Q: What does GGA-PBEsol give for Ti at the Σ11 (332)[1-10] symmetric tilt grain boundary in fcc Cu (one solute atom per 1.20 nm²) (remark: only its sign in r2SCAN was checked against measurements)?
A: The Rice-Wang change in cleavage work per impurity atom (negative when embrittling), impurity left in place on cleavage is 0.46 eV.

Q: What does RPBE give for W at the bcc Mo Σ9 (114)[1-10] symmetric tilt GB (1 solute atom per 0.84 nm²) (remark: only its sign in r2SCAN was checked against measurements)?
A: The change in Griffith work of interfacial separation per solute atom (Rice-Wang, negative if embrittling), solute at the energetically preferred site on either fracture surface is -0.02 eV.